Simulation summary

Q: What does HSE06 hybrid DFT give for ScGaBiAlO6 in R3 (remark: doubtful: it includes the strain energy of another functional's geometry)?
A: The ΔH_mix relative to ScGa2AlO6 (R3) and ScBi2AlO6 (R3) is -25.34 meV atom⁻¹.